First-principles data

Crystal & Symmetry & System & Method & Energy relative to the unstrained cell [meV/atom] & Mean in-plane stress, positive in tension [GPa] \\
\hline
Mg4SeTe3 & P3m1 & -0.5% (0001) biaxial strain & LDA & 0.329 & -0.323 \\